Calculated properties

HSE gives N on Ga's site in wurtzite GaN in P63mc (charge -2, spin 1, about C1 symmetry, nucleus: Ga with 4 N at 1.91 to 1.93 Å, 1.91 Å from the atom with the most spin) (remark: the state is in doubt; the ground state is unsure; the isotropic part lacks core polarization) a smallest-magnitude principal value of the ⁶⁹Ga hyperfine tensor of 161 MHz, a ⁶⁹Ga principal hyperfine coupling constant (second largest in magnitude) of 163 MHz and a ⁶⁹Ga principal hyperfine coupling constant (largest in magnitude) of 210 MHz.